Simulation summary

compound & case & theory & remark & final-state Bader charge of F, including the core-hole charge [e] & extra electrons in the adsorbate's Bader volumes with the core hole relative to the ground state (overestimate of charge transfer) \\
\hline
clean α-Al$_2$O$_3$(0001) & F atom (bonded to S; F-S 1.54 Å) of intact adsorbed SF4, coverage 0.73 per nm² & r²SCAN on r²SCAN+rVV10 geometries & partly dissociated, with a bond stretched by over 18%; at best metastable, as a reacted form is lower; less sure, as electrons probably drifted into a level that the hole pulls down & 0.02 & 0.37 \\